Task: estimate the r2SCAN+rVV10 result for a surface Mo atom (bonded to 2 O and 10 Mo, and to Ge of the adsorbate; 1.1 Å below the adsorbate-free surface's top heavy atom) beside reacted GeH4 (split into GeH3 (on Mo) and H (on Mo)) on Mo(110), with half a layer of O in threefold hollows (2×1) (coverage 0.89 per nm²) (remark: other products may be lower).
Answer: Mo-O bond length (min) 2.04 Å, maximum bond distance r_max(Mo–O) 2.06 Å, smallest bonded Mo–Mo distance 2.65 Å, Mo-Mo bond length (max) 3.17 Å and substrate–adsorbate bond distance d(Mo–Ge) 3.00 Å